{"formula": "In₂Al₂AsBi₃", "sg": "P-4m2", "xc": "LDA", "G_H [GPa]": 19.76, "VRH-averaged elastic modulus E [GPa]": 52.11, "C11 [GPa]": 75.64, "C12 [GPa]": 31.93, "C13 [GPa]": 38.00, "C33 [GPa]": 63.88}
{"formula": "NiV2Te4", "sg": "C2/m", "xc": "MACE-MPA-0 (machine-learned potential)", "G_H [GPa]": 28.33, "VRH-averaged elastic modulus E [GPa]": 72.64, "Poisson's ratio (Hill)": 0.282, "longitudinal sound speed in the polycrystalline material [km s⁻¹]": 3.614, "polycrystalline shear wave velocity [km s⁻¹]": 1.991, "Debye temperature derived from elastic moduli [K]": 234.8}
{"formula": "Be₂Zn₅S₅Te₂", "sg": "R3m", "xc": "PBEsol", "G_H [GPa]": 31.32, "VRH-averaged elastic modulus E [GPa]": 81.71, "C11 [GPa]": 109.5, "C12 [GPa]": 47.67, "C13 [GPa]": 41.24}
{"formula": "Mg₂Hg₄TeSSe₄", "sg": "C2/m", "xc": "PET-MAD-S 1.6 (machine-learned potential)", "G_H [GPa]": 19.35, "VRH-averaged elastic modulus E [GPa]": 52.28, "Poisson's ratio (Hill)": 0.351, "longitudinal sound speed in the polycrystalline material [km s⁻¹]": 3.278, "polycrystalline shear wave velocity [km s⁻¹]": 1.571, "Debye temperature derived from elastic moduli [K]": 183.8}
{"formula": "Li₂CuAsS₄", "sg": "I-42m", "xc": "LDA", "G_H [GPa]": 17.13, "VRH-averaged elastic modulus E [GPa]": 46.30, "C11 [GPa]": 75.56, "C12 [GPa]": 53.78, "C13 [GPa]": 37.62}
{"formula": "CdB2GeO6", "sg": "R-3", "xc": "PET-OMat-S (machine-learned potential)", "G_H [GPa]": 63.90, "VRH-averaged elastic modulus E [GPa]": 166.6, "C11 [GPa]": 314.1, "C12 [GPa]": 112.3, "C13 [GPa]": 84.05, "C33 [GPa]": 161.7}
{"formula": "Cd₂Zn₅S₄Se₃", "sg": "R3m", "xc": "Stillinger-Weber (force field)", "G_H [GPa]": 34.18, "VRH-averaged elastic modulus E [GPa]": 88.83, "C11 [GPa]": 120.1, "C12 [GPa]": 51.43, "C13 [GPa]": 48.12, "C33 [GPa]": 129.2}
{"formula": "rhombohedral perovskite BiAlO₃", "xc": "PET-OMAD-S (machine-learned potential)", "G_H [GPa]": 74.88, "VRH-averaged elastic modulus E [GPa]": 190.0, "C11 [GPa]": 296.6, "C12 [GPa]": 118.9, "C13 [GPa]": 49.33, "C33 [GPa]": 230.7}
{"formula": "MgCo₃Mn₆O₁₆", "sg": "P3m1", "xc": "SevenNet-l3i5 (machine-learned potential)", "remark": "not the ground state", "G_H [GPa]": 43.91, "VRH-averaged elastic modulus E [GPa]": 117.9, "highest Γ-point phonon frequency of the simulation cell [cm^-1]": 630.2, "energy relative to the composition-weighted average of Mg₂Mn₃O₈ and Co₂Mn₃O₈ in their P63mc forms [meV/atom]": 0.622, "Poisson's ratio (Hill)": 0.342, "longitudinal sound speed in the polycrystalline material [km s⁻¹]": 6.245}
{"formula": "K₆Au₂IBr₃", "sg": "C2", "xc": "PET-MAD-S 1.6+D3(BJ) (machine-learned potential)", "G_H [GPa]": 8.04, "VRH-averaged elastic modulus E [GPa]": 20.39, "Poisson's ratio (Hill)": 0.268, "longitudinal sound speed in the polycrystalline material [km s⁻¹]": 2.590, "polycrystalline shear wave velocity [km s⁻¹]": 1.459, "Debye temperature derived from elastic moduli [K]": 145.7}
{"formula": "Hg5S2Te3", "sg": "Imm2", "xc": "PBEsol", "G_H [GPa]": 14.38, "VRH-averaged elastic modulus E [GPa]": 39.09, "Poisson's ratio (Hill)": 0.359, "longitudinal sound speed in the polycrystalline material [km s⁻¹]": 2.880, "polycrystalline shear wave velocity [km s⁻¹]": 1.349, "Debye temperature derived from elastic moduli [K]": 144.8}
{"formula": "Ti6Sn2O", "sg": "P-3m1", "xc": "MACE-MPA-0 (machine-learned potential)", "G_H [GPa]": 52.67, "VRH-averaged elastic modulus E [GPa]": 140.0, "C11 [GPa]": 203.9, "C12 [GPa]": 105.9, "C13 [GPa]": 90.88, "C33 [GPa]": 247.8}